Simulation summary

[r2SCAN on r2SCAN+rVV10 geometries] freestanding Hf0.5Zr0.5O2 membrane with (111) faces and 5 cation layers, derived from the polar oIII polymorph (Pca2_1), polarization along c, alternating Hf/Zr cation planes, 45 Å² surface cell with 1 O added per face in a peroxo configuration (remark: not checked against measurements): energy of the parent bulk crystal relative to the bulk monoclinic (P21/c) phase = 54.6 meV per cation, electron potential energy in vacuum outside the positive polar surface minus that outside the negative one = -1.89 eV
[r2SCAN+rVV10] amorphous BN with sp² bonding, reaction B-N + HF → B-F + H-N of one molecule with one B-N bond, after reaction at one 1.48 Å bond chosen for a low-lying TS, a site with 3 N neighbors on the attacked B and 3 B on the leaving N, at 102° and 143° to the bond (remark: the glass is a bond-switching model; other bonds change too): d(B–N) between the attacked and leaving atoms = 3.36 Å, d(B–F) between the attacked atom and the F from the molecule = 1.34 Å, interatomic distance between the reacting molecule's F and the migrating H = 3.14 Å, leaving N–transferred H separation = 1.01 Å
[rev-vdW-DF2] Rh(cyclo[CH2CHCHCHCHCH])(MeCp) adsorbed on Rh(211) (remark: this method missed its lab check; a bond is so stretched that an adsorbate may be little more than its pieces): formation energy referenced to solid Rh and gas-phase CH4 and H2 = 8.39 eV
[r²SCAN] regular network Al-O bond near the interface of a-InGaZn4O7 with an a-Al2O3 overlayer, 2.9 Å into the amorphous Al2O3 from interface 1, total charge 0, reaction: Al-O + H2O → Al-OH + H-O (remark: one path at one site in one model; the bonds that change differ from those named; more than one step, with one saddle converged; not checked against measurements): forward reaction barrier = 1.20 eV, reverse barrier = 0.77 eV
[harmonic transition-state theory on rev-vdW-DF2] the reaction CH3CHC(CH)CHCHCH* → CHCHCHCCH* + CH3CH* on Si-terminated CoSi2(111) (remark: this method missed its lab check on barriers): log10 of the rate constant of the forward reaction in s⁻¹ at 200 °C = 3.5, log10 of the rate constant of the forward reaction in s⁻¹ at 300 °C = 5.2, log10 of the rate constant of the forward reaction in s⁻¹ at 400 °C = 6.4, log10 of the reverse rate constant in s⁻¹ at 300 °C, per site at unit coverages = 4.8
[ωB97M-V/C-PCM//B3LYP-D4] aqueous-phase reaction of HF, aided by H3O⁺, with the silicon nitride model compound Si(NH2)3-NHSiH3 to break the Si–N bond, associative route in 1 M pre-associated etchant with 3 extra explicit solvent waters (remark: this method missed its lab check; the change with temperature is unreliable; probably overstates the barrier, as another protonated group would leave first; another path, with a much lower barrier, may be taken instead; ωB97M-V's Si-N barriers are far below those from measured etch rates): log10 k (Eyring, per bond, k in s⁻¹, 80 °C, 1 M preassociated etchant) = 4.5
[HSE06 on r2SCAN geometries] amorphous In-Ga-Zn oxide (In:Ga:Zn = 2:2:1), O atom (bonded to 2 In and 1 Ga; 3.80 Å from the defect) at interstitial H (charge -1; as H on metal; nearest metals Ga at 1.5 Å, Ga at 2.5 Å, In at 2.6 Å, In at 3.0 Å and In at 3.1 Å) (remark: such values missed their lab check; a learned potential made the glass; usually not the lowest form at this charge; includes a lasting rearrangement of the glass): ¹⁷O quadrupole coupling C_Q (eQV_zz/h) = 5.09 MHz
[r²SCAN] rhombohedral Mg2Ni3P (space group R-3m) (remark: not checked against measurements): S_F,open/S_F,total = 91 %, contribution of closed electron sheets to the total Fermi surface area = 9 %
[transition-state theory on r2SCAN+rVV10 (no better than guessing on published processes)] bare Cu(111) surface relative to amorphous Al2O3 with 7.2 OH nm⁻², initial uptake of trimethylaluminium after the inhibitor acetic acid (100 Pa; a layer with a one-molecule gap in each cell wherever it stays), partial pressure of the precursor: 10 Pa (remark: this method missed its lab check on sticking probabilities; first steps on ideal surfaces, not a film's selectivity; one patch of a glass that a learned potential made; the slab has a lower form; this approach missed its lab check on selectivity; uptake on Al2O3 is rough; uptake on Cu(111) is rough): log10 of the uptake rate ratio of Cu(111) to Al2O3 at 250 °C = 2.4, log10 of the uptake rate ratio of Cu(111) to Al2O3 at 350 °C = 2.4
[PBEsol ΔSCF on r2SCAN+rVV10 geometries] Ru(0001), with a quarter layer of O in hcp hollows (2×2), Cl atom (bonded to Ti, and to Ru of the surface; one of 2 alike) of intact adsorbed TiCl4, coverage 0.99 per nm² (remark: its lab check passed, but had no case like this; partly dissociated, with a bond stretched by over 18%; at best metastable, as a reacted form is lower; a bond of the surface opens): chlorine 2p3/2 electron binding energy below the Fermi level after calibration against a single experimental peak = 198.31 eV
[r2SCAN on HSE06 geometries] diamond cubic Si (space group Fd-3m), substitutional Ge dopant complexed with a C interstitial defect, charge -1, spin 1/2, about Cs symmetry, nucleus: Si with 1 C at 1.80 Å, 2 Si at 2.32 Å and 1 Ge at 2.47 Å, 3.02 Å from the atom with the most spin: integrated spin magnetization in the atom's Voronoi volume = 0.016 electrons
[B2GP-PLYP-D3(BJ)//ωB97X-D3(BJ)] gaseous CF3SO3H, name: trifluoromethanesulfonic acid (remark: an electronic state is unsure): vertical ionisation energy (VIE) = 12.87 eV
[HISS] an O vacancy holding two H in amorphous In-Ga-Zn oxide (In:Ga:Zn = 2:3:1) (remark: a learned potential made the glass; not checked against measurements): std. dev. of the charge-state transition level ε(+2/0) over sites = 0.19 eV, σ of ε(+2/0) over sites, after any downhill hop at each charge = 0.21 eV
[r²SCAN] (11-23) twin boundary in corundum Al2O3 (remark: from thin grains and few k-points, so it can be tenths of an eV off; the two grains' band edges are offset, which narrows the gap): highest occupied eigenvalue relative to the bulk VBM = 0.81 eV, lowest unoccupied level with respect to the bulk conduction band bottom = -0.18 eV
[rev-vdW-DF2//r2SCAN+rVV10] NH3 adsorbed on Ge(100)-(2×1), with one H on each dimer atom, coverage 0.78 per nm², intact (remark: not checked against measurements): ΔE_ads (negative means binding) = -0.23 eV
[HSE] an O vacancy in amorphous In-Ga-Zn oxide (In:Ga:Zn = 3:1:2), mean over sites, Fermi level at the conduction band minimum, against ½O2 (remark: a learned potential made the glass; not checked against measurements; some of its traps are shallow in r2SCAN, and may ionise in a larger cell): defect formation energy E^f[X^q] for q = 0 = 3.27 eV
[B3LYP-D4/C-PCM] second transition state in the aqueous cleavage of the Si-H bond of Si(GeH3)3-H (a cluster model of SiGe) by water, 3 further explicit waters, in pure water, associative path; at this point: Si-H breaks and 2 H transfers: silicon–hydrogen separation along the bond to the leaving group = 1.750 Å, modulus of the imaginary frequency ω_i = 902 cm⁻¹
[ωB97M-V//ωB97X-D3(BJ)] gaseous Si(CH3)3: multiplicity of the electronic ground state = 2
[HSE06 on r2SCAN+rVV10 geometries] layered hexagonal GaN, held flat, in-plane lattice fixed to that of wurtzite (0001) at 0% biaxial strain (remark: not checked against measurements): ΔE_v (E_v minus that of the wurtzite film, anion-referenced) = 0.22 eV, energy of the lowest unoccupied state measured from the wurtzite film's, with the anions as the common reference = 0.26 eV
[scalar-relativistic LDA] an isolated pair of neutral Cl and Cd atoms, lowest electronic state found, relative to the separate atoms (remark: not checked against measurements): pair potential V(r) at r = 0.25 Å = 8614.0 eV, pair potential V(r) at r = 0.3 Å = 5742.7 eV, pair potential V(r) at r = 0.35 Å = 3948.9 eV, pair potential V(r) at r = 0.4 Å = 2758.7 eV, pair potential V(r) at r = 0.5 Å = 1470.7 eV, pair potential V(r) at r = 0.6 Å = 859.4 eV
[ωB97M(2)//PBE0-D3(BJ)] gas-phase reaction Ga(OMe)3 + NH3 → Ga(NH2)(OMe)2 + MeOH (remark: not checked against measurements): reaction enthalpy ΔH_r at T = 298 K = 15.3 kJ mol⁻¹
[r2SCAN+rVV10] AlN(10-10), with one NH2 on each top Al and one H on each top N, after replacing 4.3 NH2 per nm² by F, periodic surface cell, 0.93 nm² in area: shift of the vacuum level from the unmodified surface, relative to the potential deep in the slab = 1.40 eV
[CCSD(T)//PBE0-D3(BJ)] gas-phase reaction BiI3 + H2O → BiI2(OH) + HI (remark: not checked against measurements): reaction enthalpy ΔH_r at T = 298 K = 98.3 kJ mol⁻¹
[r²SCAN] rock salt AlN with Sc on 33.3% of the cation sites, stress-free, one quasi-random Al32Sc16N48 cell: lattice parameter a = 4.218 Å